Calculated properties

[HSE06 on r2SCAN geometries] a-InGaZnO₄ model prepared by cooling at 270 K/ps, O atom (bonded to 2 Ga and 1 Zn; 3.45 Å from the defect) at an O vacancy holding one H (charge +1; as H on metal; the missing O was bonded to 2 In, 1 Ga and 1 Zn; nearest metals Ga at 1.8 Å, In at 2.2 Å, In at 2.3 Å, Zn at 2.4 Å and In at 3.6 Å) (remark: such values missed their lab check; a learned potential made the glass): ¹⁷O quadrupolar coupling constant C_Q = 5.42 MHz
[HSE06 on r2SCAN geometries] amorphous In-Ga oxide (In:Ga = 1:5), O atom (bonded to 3 Ga; 2.73 Å from the defect) at interstitial H (charge +1; as a hydroxyl; nearest metals Ga at 2.3 Å, Ga at 2.6 Å, Ga at 2.6 Å, Ga at 2.7 Å and Ga at 2.9 Å) (remark: such values missed their lab check; a learned potential made the glass): ¹⁷O quadrupolar coupling constant C_Q = 5.81 MHz
[DFT-r2SCAN] amorphous indium gallium zinc oxide with an atomic ratio of In:Ga:Zn = 2:2:1, O atom (bonded to 3 In at 2.07 to 2.11 Å), defect-free, melt-quenched sample 8 (remark: such values missed their lab check; a learned potential made the glass): ¹⁷O quadrupolar coupling constant C_Q = 3.59 MHz, electric field gradient asymmetry parameter = 0.59
[LAK on r2SCAN geometries] amorphous GaZnO_x (Ga/Zn = 2/1), O atom (bonded to 1 Ga and 3 Zn at 1.80 to 2.11 Å), defect-free, melt-quenched sample 2 (remark: such values missed their lab check; a learned potential made the glass): ¹⁷O quadrupolar coupling constant C_Q = -4.83 MHz
[r2SCAN with semicore states] amorphous InGaO_x (In/Ga = 1/1), O atom (bonded to 4 In at 2.15 to 2.23 Å), defect-free, melt-quenched sample 3 (remark: such values missed their lab check; a learned potential made the glass): ¹⁷O quadrupolar coupling constant C_Q = -2.35 MHz
[DFT-r2SCAN] amorphous In-Ga-Zn oxide (In:Ga:Zn = 4:2:3), O atom (bonded to 1 Ga and 3 Zn; 2.98 Å from the defect) at interstitial H (charge -1; as H on metal; nearest metals Zn at 1.7 Å, In at 2.0 Å, Zn at 2.4 Å, Ga at 3.2 Å and In at 3.2 Å) (remark: such values missed their lab check; a learned potential made the glass; usually not the lowest form at this charge): ¹⁷O quadrupolar coupling constant C_Q = -1.50 MHz, electric field gradient asymmetry parameter = 0.69
[DFT-r2SCAN] amorphous indium gallium zinc oxide with an atomic ratio of In:Ga:Zn = 3:1:2, O atom (bonded to 1 In, 2 Ga and 1 Zn; 3.12 Å from the defect) at an O vacancy holding two H (charge +2; as one H on metal and a hydroxyl; the missing O was bonded to 2 In and 1 Ga; nearest metals In at 2.1 Å, In at 2.4 Å, Ga at 2.4 Å, Ga at 3.2 Å and Zn at 3.5 Å) (remark: such values missed their lab check; a learned potential made the glass): ¹⁷O quadrupolar coupling constant C_Q = -2.77 MHz, electric field gradient asymmetry parameter = 0.76
[HSE06 on r2SCAN geometries] amorphous indium gallium zinc oxide with an atomic ratio of In:Ga:Zn = 1:2:1, O atom (bonded to 2 Ga and 1 Zn at 1.84 to 1.98 Å), defect-free, melt-quenched sample 4 (remark: such values missed their lab check; a learned potential made the glass): ¹⁷O quadrupolar coupling constant C_Q = 5.47 MHz
[HSE06 on r2SCAN geometries] amorphous In-Ga-Zn oxide (In:Ga:Zn = 2:1:1), O atom (bonded to 2 Ga and 2 Zn; 2.82 Å from the defect) at an O vacancy holding one H (charge -1; as H on metal; the missing O was bonded to 1 Ga and 2 Zn; nearest metals Zn at 1.6 Å, Ga at 1.6 Å, Zn at 2.2 Å, Zn at 2.6 Å and In at 3.3 Å) (remark: such values missed their lab check; a learned potential made the glass; the structure isn't a minimum in HSE06; it may ionize in a larger cell; metals trap two of the electrons, and in HSE06 such forms are almost never as stable as charge +1): ¹⁷O quadrupolar coupling constant C_Q = 2.10 MHz
[DFT-r2SCAN] amorphous indium gallium zinc oxide with an atomic ratio of In:Ga:Zn = 5:1:3, O atom (bonded to 2 In and 2 Zn; 3.25 Å from the defect) at an O vacancy holding one H (charge +1; as H on metal; the missing O was bonded to 1 Ga and 2 Zn; nearest metals Ga at 1.8 Å, Zn at 2.0 Å, Zn at 2.3 Å, Zn at 2.9 Å and Zn at 3.2 Å) (remark: such values missed their lab check; a learned potential made the glass): ¹⁷O quadrupolar coupling constant C_Q = 3.07 MHz, electric field gradient asymmetry parameter = 0.80
[HSE06 on r2SCAN geometries] In₂O₃ in the amorphous state, O atom (bonded to 4 In; 3.93 Å from the defect) at interstitial H (charge -1; as a hydroxyl; nearest metals In at 2.6 Å, In at 2.7 Å, In at 2.7 Å, In at 3.2 Å and In at 3.2 Å) (remark: such values missed their lab check; a learned potential made the glass; it may ionize in a larger cell; metals trap two of the electrons, and in HSE06 such forms are almost never as stable as charge +1; includes a lasting rearrangement of the glass): ¹⁷O quadrupolar coupling constant C_Q = 2.39 MHz
[LAK on r2SCAN geometries] amorphous In-Ga oxide (In:Ga = 1:2), O atom (bonded to 2 In and 1 Ga; 2.98 Å from the defect) at interstitial H (charge -1; as a hydroxyl; nearest metals Ga at 2.5 Å, In at 2.6 Å, Ga at 2.6 Å, In at 2.8 Å and Ga at 2.9 Å) (remark: such values missed their lab check; a learned potential made the glass; metals trap two of the electrons, and in HSE06 such forms are almost never as stable as charge +1; includes a lasting rearrangement of the glass): ¹⁷O quadrupolar coupling constant C_Q = 4.49 MHz
[r2SCAN with semicore states] amorphous InZnO_x (In/Zn = 5/1), O atom (bonded to 4 In at 2.09 to 2.21 Å), defect-free, melt-quenched sample 2 (remark: such values missed their lab check; a learned potential made the glass): ¹⁷O quadrupolar coupling constant C_Q = 2.29 MHz
[LAK on r2SCAN geometries] amorphous InZnO_x (In/Zn = 1/1), O atom (bonded to 2 In and 1 Zn; to 2 In and 2 Zn without the defect; 3.84 Å from the defect) at an O vacancy (charge +2; the missing O was bonded to 3 In; nearest metals In at 1.9 Å, In at 2.1 Å, In at 2.6 Å, Zn at 2.9 Å and Zn at 3.3 Å) (remark: such values missed their lab check; a learned potential made the glass): ¹⁷O quadrupolar coupling constant C_Q = 4.08 MHz
[DFT-r2SCAN] amorphous In-Ga-Zn oxide (In:Ga:Zn = 3:2:1), O atom (bonded to 2 Ga and 1 Zn at 1.84 to 1.89 Å), defect-free, quenched sample 2 (remark: such values missed their lab check; a learned potential made the glass): ¹⁷O quadrupolar coupling constant C_Q = 4.87 MHz, electric field gradient asymmetry parameter = 0.40
[HSE06 on r2SCAN geometries] amorphous InZnO_x (In/Zn = 1/2), O atom (of a hydroxyl; neighbours Zn at 1.99 Å (which has 4 O), Zn at 2.13 Å (4 O), In at 2.29 Å (6 O); H at 0.989 Å; 0.99 Å from the defect) at interstitial H (charge +1; as a hydroxyl; nearest metals Zn at 2.5 Å, Zn at 2.5 Å, In at 2.7 Å, In at 2.9 Å and Zn at 3.1 Å) (remark: such values missed their lab check; a learned potential made the glass; includes a lasting rearrangement of the glass; the sign means little, as η is near 1): ¹⁷O quadrupolar coupling constant C_Q = -4.73 MHz, electric field gradient asymmetry parameter = 0.89